DFT results

Compound & Space group & Theory & Remark & Mixing energy relative to Ba$_4$SSe$_3$ and Sr$_4$SSe$_3$ in the Pmmm structure [meV/atom] \\
\hline
Ba$_2$Sr$_2$SSe$_3$ & Pmmm & PBEsol+SOC & doubtful: it includes the strain energy of another functional's geometry & 22.06 \\